DFT results

Task: estimate the LAK on r2SCAN+rVV10 geometries result for Re-doped 2H-MoTe2 (P63/mmc) with 4.17% of Mo sites substituted (5.4×10²⁰ cm⁻³) (bulk layered crystal, periodic array of neutral dopants, at the undoped r2SCAN+rVV10 lattice, site symmetry mm2, no spin-orbit coupling) (remark: not checked against measurements; another form is close in energy, and other methods may prefer it).
Answer: theoretical ⟨E⟩ − E_v of the majority-spin impurity band in the bandgap 0.40 eV, theoretical low-energy edge of the spin-majority impurity band (IB) in the forbidden gap, measured from the VB top 0.25 eV, theoretical E_top − E_VBM of the majority-spin in-gap impurity band 0.47 eV, filling fraction of the dopant-induced majority-spin band in the gap 100 %, Re contribution to the majority-spin impurity band in the band gap 22 % and total projected weight on Re's neighbors of the in-gap impurity states in the majority spin channel 10 %

Q: What does HSE06 on r2SCAN geometries give for R3m InGaZnO4 with 11.1% of the Ga atoms replaced by Nb (1.4×10²¹ cm⁻³) (crystalline, Ga and Zn in distinct layers, ordered neutral dopants, lattice constants fixed at pristine r2SCAN values, dopant site symmetry m, SOC neglected) (remark: not checked against measurements; another form is close in energy, and other methods may prefer it)?
A: The theoretical ⟨E⟩ − E_v of the majority-spin impurity band in the bandgap is 2.88 eV, the theoretical low-energy edge of the spin-majority impurity band (IB) in the forbidden gap, measured from the VB top is 2.88 eV, the theoretical E_top − E_VBM of the majority-spin in-gap impurity band is 2.90 eV, the filling fraction of the dopant-induced majority-spin band in the gap is 100 %, the Nb contribution to the majority-spin impurity band in the band gap is 76 % and the total projected weight on Nb's neighbors of the in-gap impurity states in the majority spin channel is 16 %.

Task: estimate the HSE06 on r2SCAN+rVV10 geometries result for 2H-MoSe2 (P63/mmc) doped on the Se site to Cl/(Cl + Se) = 6.25% (2.0×10²¹ cm⁻³) (bulk layered host at its undoped r2SCAN+rVV10 lattice constants, regularly spaced neutral dopants, without spin-orbit effects) (remark: not checked against measurements; its carriers are neither clearly free nor bound).
Answer: theoretical ⟨E⟩ − E_v of the majority-spin impurity band in the bandgap 1.01 eV, theoretical low-energy edge of the spin-majority impurity band (IB) in the forbidden gap, measured from the VB top 0.58 eV, theoretical E_top − E_VBM of the majority-spin in-gap impurity band 1.59 eV, filling fraction of the dopant-induced majority-spin band in the gap 89 %, Cl contribution to the majority-spin impurity band in the band gap 6 % and total projected weight on Cl's neighbors of the in-gap impurity states in the majority spin channel 82 %

Task: estimate the TASK on r2SCAN geometries result for GaN (space group P6_3mc) doped with 9.2×10²⁰ cm⁻³ of Si replacing 2.08% of the N atoms (neutral dopants arranged periodically, fixed undoped r2SCAN cell, without spin-orbit interaction) (remark: not checked against measurements; the valence band edge is ill-defined).
Answer: theoretical ⟨E⟩ − E_v of the majority-spin impurity band in the bandgap 0.62 eV, theoretical low-energy edge of the spin-majority impurity band (IB) in the forbidden gap, measured from the VB top 0.51 eV, theoretical E_top − E_VBM of the majority-spin in-gap impurity band 0.69 eV, filling fraction of the dopant-induced majority-spin band in the gap 100 %, Si contribution to the majority-spin impurity band in the band gap 21 % and total projected weight on Si's neighbors of the in-gap impurity states in the majority spin channel 24 %

Task: estimate the LAK on r2SCAN geometries result for GaN (P63mc) with Si on 1.39% of the N sites (6.1×10²⁰ cm⁻³) (periodic array of neutral dopants, at the undoped r2SCAN lattice, no spin-orbit coupling) (remark: not checked against measurements; the valence band edge is ill-defined).
Answer: theoretical ⟨E⟩ − E_v of the majority-spin impurity band in the bandgap 0.58 eV, theoretical low-energy edge of the spin-majority impurity band (IB) in the forbidden gap, measured from the VB top 0.49 eV, theoretical E_top − E_VBM of the majority-spin in-gap impurity band 0.65 eV, filling fraction of the dopant-induced majority-spin band in the gap 100 %, Si contribution to the majority-spin impurity band in the band gap 22 % and total projected weight on Si's neighbors of the in-gap impurity states in the majority spin channel 25 %

Task: estimate the r²SCAN result for molybdenum-doped SnO2 (P42/mnm) with [Mo_Sn] = 5.7×10²⁰ cm⁻³ (2.08% of that sublattice) (neutral dopants arranged periodically, fixed undoped r2SCAN cell, without spin-orbit interaction) (remark: not checked against measurements; dopant states pin the Fermi level, so the carrier count is an estimate).
Answer: theoretical ⟨E⟩ − E_v of the majority-spin impurity band in the bandgap 1.27 eV, theoretical low-energy edge of the spin-majority impurity band (IB) in the forbidden gap, measured from the VB top 1.26 eV, theoretical E_top − E_VBM of the majority-spin in-gap impurity band 1.27 eV, filling fraction of the dopant-induced majority-spin band in the gap 100 %, Mo contribution to the majority-spin impurity band in the band gap 76 % and total projected weight on Mo's neighbors of the in-gap impurity states in the majority spin channel 8 %

Q: What does HSE06 on r2SCAN geometries give for SiC (polytype 3C, space group F-43m, dopant Al, C-site dopant occupancy 6.25%, concentration 3.0×10²¹ cm⁻³) (neutral dopants arranged periodically, fixed undoped r2SCAN cell, without spin-orbit interaction) (remark: not checked against measurements; the valence band edge is ill-defined)?
A: The theoretical ⟨E⟩ − E_v of the majority-spin impurity band in the bandgap is 0.95 eV, the theoretical low-energy edge of the spin-majority impurity band (IB) in the forbidden gap, measured from the VB top is 0.51 eV, the theoretical E_top − E_VBM of the majority-spin in-gap impurity band is 1.42 eV, the filling fraction of the dopant-induced majority-spin band in the gap is 100 %, the Al contribution to the majority-spin impurity band in the band gap is 20 % and the total projected weight on Al's neighbors of the in-gap impurity states in the majority spin channel is 31 %.

Q: What does TASK on r2SCAN+rVV10 geometries give for Br-doped 2H-WS2 (P63/mmc) with 1% of S sites substituted (3.7×10²⁰ cm⁻³) (bulk layered host at its undoped r2SCAN+rVV10 lattice constants, regularly spaced neutral dopants, without spin-orbit effects) (remark: not checked against measurements; its carriers are neither clearly free nor bound)?
A: The theoretical ⟨E⟩ − E_v of the majority-spin impurity band in the bandgap is 1.29 eV, the theoretical low-energy edge of the spin-majority impurity band (IB) in the forbidden gap, measured from the VB top is 1.23 eV, the theoretical E_top − E_VBM of the majority-spin in-gap impurity band is 1.34 eV, the filling fraction of the dopant-induced majority-spin band in the gap is 47 %, the Br contribution to the majority-spin impurity band in the band gap is 8 % and the total projected weight on Br's neighbors of the in-gap impurity states in the majority spin channel is 49 %.

Task: estimate the LAK on r2SCAN geometries result for 4H-SiC:Ga (P63mc, [Ga] = 1.0×10²¹ cm⁻³, 2.08% of C sites) (charge-neutral periodic doping, hexagonal site bonded to 4 silicon atoms, cell fixed to the undoped r2SCAN lattice, dopant site symmetry 3m, no spin-orbit interaction) (remark: not checked against measurements; another form is close in energy, and other methods may prefer it; the valence band edge is ill-defined).
Answer: theoretical ⟨E⟩ − E_v of the majority-spin impurity band in the bandgap 0.71 eV, theoretical low-energy edge of the spin-majority impurity band (IB) in the forbidden gap, measured from the VB top 0.62 eV, theoretical E_top − E_VBM of the majority-spin in-gap impurity band 0.81 eV, filling fraction of the dopant-induced majority-spin band in the gap 100 %, Ga contribution to the majority-spin impurity band in the band gap 30 % and total projected weight on Ga's neighbors of the in-gap impurity states in the majority spin channel 24 %

Q: What does r²SCAN give for ZnO (space group P6_3mc) doped with 8.8×10²⁰ cm⁻³ of Mo replacing 2.08% of the Zn atoms (neutral dopants arranged periodically, fixed undoped r2SCAN cell, without spin-orbit interaction) (remark: not checked against measurements)?
A: The theoretical ⟨E⟩ − E_v of the majority-spin impurity band in the bandgap is 0.90 eV, the theoretical low-energy edge of the spin-majority impurity band (IB) in the forbidden gap, measured from the VB top is 0.90 eV, the theoretical E_top − E_VBM of the majority-spin in-gap impurity band is 0.91 eV, the filling fraction of the dopant-induced majority-spin band in the gap is 100 %, the Mo contribution to the majority-spin impurity band in the band gap is 69 % and the total projected weight on Mo's neighbors of the in-gap impurity states in the majority spin channel is 20 %.

Task: estimate the HSE06 on r2SCAN geometries result for P42/mnm SnO2 with [W_Sn] = 1.1×10²¹ cm⁻³ (4.17% of Sn sites) (neutral dopants arranged periodically, fixed undoped r2SCAN cell, without spin-orbit interaction) (remark: not checked against measurements; dopant states pin the Fermi level, so the carrier count is an estimate).
Answer: theoretical ⟨E⟩ − E_v of the majority-spin impurity band in the bandgap 2.16 eV, theoretical low-energy edge of the spin-majority impurity band (IB) in the forbidden gap, measured from the VB top 2.15 eV, theoretical E_top − E_VBM of the majority-spin in-gap impurity band 2.17 eV, filling fraction of the dopant-induced majority-spin band in the gap 100 %, W contribution to the majority-spin impurity band in the band gap 72 % and total projected weight on W's neighbors of the in-gap impurity states in the majority spin channel 8 %

Task: estimate the TASK on r2SCAN geometries result for C2/m β-Ga2O3 with 2.5% Ta substitution on the Ga sublattice (9.5×10²⁰ dopants/cm³) (uncharged dopants in a regular array, each next to 6 oxygen atoms, r2SCAN lattice as before doping, SOC ignored) (remark: not checked against measurements).
Answer: theoretical ⟨E⟩ − E_v of the majority-spin impurity band in the bandgap 3.65 eV, theoretical low-energy edge of the spin-majority impurity band (IB) in the forbidden gap, measured from the VB top 3.64 eV, theoretical E_top − E_VBM of the majority-spin in-gap impurity band 3.66 eV, filling fraction of the dopant-induced majority-spin band in the gap 100 %, Ta contribution to the majority-spin impurity band in the band gap 78 % and total projected weight on Ta's neighbors of the in-gap impurity states in the majority spin channel 10 %

Task: estimate the HSE06 on r2SCAN geometries result for R3m InGaZnO4 with 11.1% of the In atoms replaced by Nb (1.4×10²¹ cm⁻³) (crystalline, Ga and Zn in distinct layers, ordered neutral dopants, lattice constants fixed at pristine r2SCAN values, dopant site symmetry m, SOC neglected) (remark: not checked against measurements; another form is close in energy, and other methods may prefer it).
Answer: theoretical ⟨E⟩ − E_v of the majority-spin impurity band in the bandgap 2.53 eV, theoretical low-energy edge of the spin-majority impurity band (IB) in the forbidden gap, measured from the VB top 2.46 eV, theoretical E_top − E_VBM of the majority-spin in-gap impurity band 2.55 eV, filling fraction of the dopant-induced majority-spin band in the gap 100 %, Nb contribution to the majority-spin impurity band in the band gap 77 % and total projected weight on Nb's neighbors of the in-gap impurity states in the majority spin channel 10 %

Q: What does LAK on r2SCAN geometries give for 4H-SiC:Al (P63mc, [Al] = 1.0×10²¹ cm⁻³, 2.08% of C sites) (charge-neutral periodic doping, hexagonal site bonded to 4 silicon atoms, cell fixed to the undoped r2SCAN lattice, dopant site symmetry 3m, no spin-orbit interaction) (remark: not checked against measurements; another form is close in energy, and other methods may prefer it; the valence band edge is ill-defined)?
A: The theoretical ⟨E⟩ − E_v of the majority-spin impurity band in the bandgap is 0.87 eV, the theoretical low-energy edge of the spin-majority impurity band (IB) in the forbidden gap, measured from the VB top is 0.78 eV, the theoretical E_top − E_VBM of the majority-spin in-gap impurity band is 0.96 eV, the filling fraction of the dopant-induced majority-spin band in the gap is 100 %, the Al contribution to the majority-spin impurity band in the band gap is 20 % and the total projected weight on Al's neighbors of the in-gap impurity states in the majority spin channel is 30 %.

Task: estimate the HSE06 on r2SCAN+rVV10 geometries result for 2H-MoSe2 (P63/mmc) with Br on 6.25% of the Se sites (2.0×10²¹ cm⁻³) (bulk layered crystal, periodic array of neutral dopants, at the undoped r2SCAN+rVV10 lattice, no spin-orbit coupling) (remark: not checked against measurements; its carriers are neither clearly free nor bound).
Answer: theoretical ⟨E⟩ − E_v of the majority-spin impurity band in the bandgap 1.06 eV, theoretical low-energy edge of the spin-majority impurity band (IB) in the forbidden gap, measured from the VB top 0.60 eV, theoretical E_top − E_VBM of the majority-spin in-gap impurity band 1.65 eV, filling fraction of the dopant-induced majority-spin band in the gap 89 %, Br contribution to the majority-spin impurity band in the band gap 6 % and total projected weight on Br's neighbors of the in-gap impurity states in the majority spin channel 80 %

Task: estimate the TASK on r2SCAN geometries result for InP (F-43m) with C on 6.25% of the In sites (1.2×10²¹ cm⁻³) (periodic array of neutral dopants, at the undoped r2SCAN+rVV10 lattice, site symmetry 3m, no spin-orbit coupling) (remark: not checked against measurements; another form is close in energy, and other methods may prefer it; the valence band edge is ill-defined).
Answer: theoretical ⟨E⟩ − E_v of the majority-spin impurity band in the bandgap 0.49 eV, theoretical low-energy edge of the spin-majority impurity band (IB) in the forbidden gap, measured from the VB top 0.32 eV, theoretical E_top − E_VBM of the majority-spin in-gap impurity band 0.60 eV, filling fraction of the dopant-induced majority-spin band in the gap 100 %, C contribution to the majority-spin impurity band in the band gap 27 % and total projected weight on C's neighbors of the in-gap impurity states in the majority spin channel 25 %